- FeCo2B (Pnma): HISS density of states N(E) averaged over approximately EF ± 0.4 eV 0.271 states/eV per atom, spin polarisation in the vicinity of the Fermi level -26.14 %